Task: estimate the HSE06 + SOC result for LiGa (Fd-3m).
Answer: σ/τ at zero doping and T = 300 K 75 ×10¹⁸ per Ω m s, σ/τ at zero doping and T = 600 K 91 ×10¹⁸ per Ω m s and σ/τ at zero doping and T = 900 K 110 ×10¹⁸ per Ω m s

Q: What does r2SCAN give for orthorhombic ordered Mg₀.₅Zn₀.₅S (Pmc2₁) (remark: signs depend on the cell's orientation)?
A: The electronic contribution to the Pockels coefficient r33 is -0.69 pm/V, the electronic contribution to the Pockels coefficient r42 is 0.38 pm/V, the electronic contribution to the Pockels coefficient r13 is 0.32 pm/V, the electronic contribution to the Pockels coefficient r23 is 0.39 pm/V and the electronic contribution to the Pockels coefficient r51 is 0.32 pm/V.

Q: What does r2SCAN+U give for orthorhombic BaMn₃(PO₄)₃ (Imma)?
A: The Δa/a_0 in percent at a ΔV/V_0 of 1% is 0.26, the Δb/b (%) per 1% ΔV/V is 0.41 and the axial strain ε_c (%) at a volume strain of 1% is 0.33.

Q: What does r2SCAN give for rhombohedral KZn₂(BO₃)Br₂ (R32) (remark: signs depend on the cell's orientation)?
A: The r11 is 0.48 pm/V and the r41 is -0.06 pm/V.

Task: estimate the r2SCAN + SOC result for monoclinic Cu₂HgSnTe₃S (Cm) (remark: The undoped crystal's own electrons and holes change the coefficient by 10 μV/K or more up to 10²⁰ per cm³ at 300 K, up to 10²⁰ at 600 K and up to 10²⁰ at 900 K, and the second set's often at heavier doping and lower temperature too. Those values, of which some even have their sign reversed, hang on the overlap, and on giving electrons and holes the same relaxation time. r2SCAN can close a real gap. HSE06 gives these bands a gap of 0.25 eV).
Answer: undoped Seebeck coefficient at 300 K in the density-of-states scattering model -75 uV/K, undoped Seebeck coefficient at 600 K in the density-of-states scattering model -71 uV/K and undoped Seebeck coefficient at 900 K in the density-of-states scattering model -63 uV/K

Task: estimate the r2SCAN result for monoclinic Ca₂B₂O₅ (calcium pyroborate) (P2₁/c) (at 300 K).
Answer: lattice thermal conductivity (k_L) 3.7 W m-1 K-1, phonon thermal conductivity of the isotopically pure crystal 3.8 W m-1 K-1, phonon thermal conductivity for a grain size of 100 nm 3.0 W m-1 K-1, phononic thermal diffusivity 1.7 mm²/s, isochoric volumetric heat capacity 2.22 MJ/(m³ K) and heat-capacity-weighted phonon–phonon linewidth in per cent of frequency 2.1

Q: What does r2SCAN+rVV10 give for monoclinic potassium hexabromotellurate?
A: The rms vibrational amplitude of potassium along a single axis at T = 0 K is 0.075 Å, the rms vibrational amplitude of tellurium along a single axis at T = 0 K is 0.042 Å and the rms vibrational amplitude of bromine along a single axis at T = 0 K is 0.058 Å.

Q: What does r2SCAN give for rhombohedral Ca₃Pd₂ (R3̄)?
A: The relative increase in electrical resistivity with temperature at 300 K is 0.35 % per K, the electrical resistivity at 77 K is 3.9 micro-ohm cm, the electrical resistivity ρ at 300 K of a 8 nm wire oriented along the most favourable of the three axes is 46 micro-ohm cm, the current-weighted electron mean free path at 300 K is 17 nm, the Drude lifetime τ_D at T = 300 K is 33 fs and the Wiedemann–Franz estimate of κ_e at T = 300 K is 36 W m-1 K-1.

Q: What does r2SCAN give for orthorhombic Cd₃(BO₃)₂ (cadmium orthoborate) (Pnnm)?
A: The average vibrational frequency of the cadmium atoms is 127 cm-1, the average vibrational frequency of the boron atoms is 867 cm-1 and the average vibrational frequency of the oxygen atoms is 473 cm-1.

Task: estimate the r2SCAN+U result for rhombohedral BaMn(BO₃)₂ (R3̄) (at 600 K).
Answer: lattice thermal conductivity (k_L) 3.4 W m-1 K-1, phonon thermal conductivity of the isotopically pure crystal 3.4 W m-1 K-1, phonon thermal conductivity for a grain size of 100 nm 2.7 W m-1 K-1, phononic thermal diffusivity 1.1 mm²/s, isochoric volumetric heat capacity 2.99 MJ/(m³ K) and heat-capacity-weighted phonon–phonon linewidth in per cent of frequency 3.3

Q: What does r2SCAN give for inverse spinel zinc orthostannate (P4₁22)?
A: The rms vibrational amplitude of zinc along a single axis at T = 0 K is 0.041 Å, the rms vibrational amplitude of tin along a single axis at T = 0 K is 0.031 Å and the rms vibrational amplitude of oxygen along a single axis at T = 0 K is 0.053 Å.

Q: What does r2SCAN give for orthorhombic GeO₂ (germanium dioxide) (Pna2₁) (at 300 K)?
A: The third-order force as a percentage of the second-order force for classical thermal displacements is 15, the four-phonon scattering as a percentage of all scattering of heat-carrying phonons is 36 and the percentage contribution of tunneling to thermal conductivity is 4.

Q: What does r2SCAN give for monoclinic WO3 (P21/c)?
A: The average on-site IFC (W) is 746 N/m and the average on-site IFC (O) is 281 N/m.

Q: What does r2SCAN+U give for monoclinic CuCr₄O₁₂ (C2)?
A: The mean atomic volume is 14 Å³/atom.

Q: What does r2SCAN give for hexagonal ScNi₆P₄ (P6̄m2)?
A: The energy of the highest-frequency phonon mode is 52 meV.

Task: estimate the r2SCAN result for monoclinic CuAl₂O₄ (copper aluminate) (Cm) (remark: without LO-TO splitting).
Answer: highest optical phonon frequency at Γ 770 cm-1

Task: estimate the r2SCAN result for tetragonal SrAuAl₆ (P4/mmm).
Answer: relative increase in electrical resistivity with temperature at 300 K 0.39 % per K, electrical resistivity at 77 K 1.9 micro-ohm cm, electrical resistivity ρ at 300 K of a 8 nm wire oriented along the most favourable of the three axes 43 micro-ohm cm, current-weighted electron mean free path at 300 K 16 nm, Drude lifetime τ_D at T = 300 K 17 fs and Wiedemann–Franz estimate of κ_e at T = 300 K 49 W m-1 K-1

Q: What does r2SCAN + SOC give for p-type conduction in tetragonal CuAl₂AsSe₂ (I4̄m2) (remark: The undoped crystal's own electrons and holes change the coefficient by 10 μV/K or more up to 10¹⁸ per cm³ at 900 K, and the second set's often at heavier doping and lower temperature too. Those values hang on the gap, and on giving electrons and holes the same relaxation time. r2SCAN usually makes a gap too narrow. HSE06 gives these bands a gap of 1.77 eV)?
A: The thermoelectric power (TEP) at 900 K with doping of 1e+18 per cubic centimetre is 722 uV/K, the thermoelectric power (TEP) at 900 K with doping of 1e+19 per cubic centimetre is 565 uV/K, the thermoelectric power (TEP) at 900 K with doping of 1e+20 per cubic centimetre is 369 uV/K and the thermoelectric power (TEP) at 900 K with doping of 1e+21 per cubic centimetre is 187 uV/K.

Q: What does r2SCAN+rVV10 give for orthorhombic BaMg₂Se₃ (Immm) (at 300 K)?
A: The κ_ph ∥ a is 2.2 W m-1 K-1, the lattice thermal conductivity κ_l in the b direction is 3.1 W m-1 K-1 and the lattice thermal conductivity along [001] is 1.7 W m-1 K-1.

Q: What does HSE06 give for p-type conduction in rhombohedral NdAlO₃ (neodymium aluminate) (R3̄c)?
A: The max. power factor/τ (T = 300 K) is 29 ×10¹⁰ W/(m K² s), the max. power factor/τ (T = 600 K) is 59 ×10¹⁰ W/(m K² s) and the max. power factor/τ (T = 900 K) is 75 ×10¹⁰ W/(m K² s).

Q: What does r2SCAN give for KScH2As2O8 (C2/c)?
A: The highest phonon frequency ω_max is 3240 cm-1, the highest longitudinal-optic mode frequency at the Brillouin zone centre is 3240 cm-1, the mean vibrational frequency is 566 cm-1, the Debye temperature Θ_D based on the mean phonon frequency ⟨ω⟩ is 1085 K, the width of the largest phonon bandgap is 1926 cm-1 and the vibrational energy at 0 K is 105.2 meV/atom.

Q: What does HSE06 + SOC give for electrons as charge carriers in rhombohedral ZnAlSbTe (R3m)?
A: The max. power factor/τ (T = 300 K) is 21 ×10¹⁰ W/(m K² s), the max. power factor/τ (T = 600 K) is 79 ×10¹⁰ W/(m K² s) and the max. power factor/τ (T = 900 K) is 150 ×10¹⁰ W/(m K² s).

Task: estimate the r2SCAN + SOC result for hexagonal CaCuSb (P6₃/mmc) (remark: The undoped crystal's own electrons and holes change the coefficient by 10 μV/K or more up to 10¹⁹ per cm³ at 300 K, up to 10²⁰ at 600 K and up to 10²⁰ at 900 K, and the second set's often at heavier doping and lower temperature too. Those values, of which some even have their sign reversed, hang on the overlap, and on giving electrons and holes the same relaxation time. r2SCAN can close a real gap. HSE06 gives these bands a gap of 0.11 eV).
Answer: intrinsic carrier concentration at 300 K 2.7e+19 per cm³, intrinsic carrier concentration at 600 K 5.4e+19 per cm³ and intrinsic carrier concentration at 900 K 9.6e+19 per cm³

Task: estimate the r2SCAN result for hexagonal BaGe₃ (P6₃/mmc).
Answer: Ba c-axis RMS displacement at 298 K 0.136 Å, r.m.s. amplitude of thermal vibration of Ba transverse to the c-axis at T = 298 K 0.101 Å, Ge c-axis RMS displacement at 298 K 0.140 Å and r.m.s. amplitude of thermal vibration of Ge transverse to the c-axis at T = 298 K 0.105 Å